DFT results

Rb2NbO3F in I4mm was studied in r2SCAN, where its average electronic part of the relative permittivity equals 3.532, its mean long-wavelength refractive index equals 1.879 and its birefringence Δn (n_e − n_o) equals -0.303.
TaNbCo2Si2 in P-4m2, #115 ((001) in-plane biaxial strain of +1.5%) was studied in PBEsol (remark: doubtful), where its average electronic part of the relative permittivity equals 21.22 and its mean long-wavelength refractive index equals 4.606.
Within PBEsol, KRbAg2O4 in Amm2, #38 is found to have an average electronic part of the relative permittivity of 3.944 and a mean long-wavelength refractive index of 1.986.
Within r2SCAN+D3(BJ), BeAuVO4 in I-4, #82 (lattice fixed to that of BeAgVO4) (remark: doubtful) is found to have an average electronic part of the relative permittivity of 5.400 and a mean long-wavelength refractive index of 2.324.
InGa2Al3As6 in P3m1, #156 (lattice fixed to that of InGa2Al3P6) was studied in GAM (remark: doubtful), where its average electronic part of the relative permittivity equals 9.621 and its mean long-wavelength refractive index equals 3.102.
ZnIn2S2Te2 in P1 was studied in PBEsol (remark: doubtful), where its average electronic part of the relative permittivity equals 8.749 and its mean long-wavelength refractive index equals 2.958.
Within PBEsol, Ag2Al2STeSe2 in C2, #5 (remark: doubtful) is found to have an average electronic part of the relative permittivity of 7.574 and a mean long-wavelength refractive index of 2.752.
Cs2HgPbS4 in C2, #5 was studied in PBEsol (remark: doubtful), where its average electronic part of the relative permittivity equals 6.237 and its mean long-wavelength refractive index equals 2.497.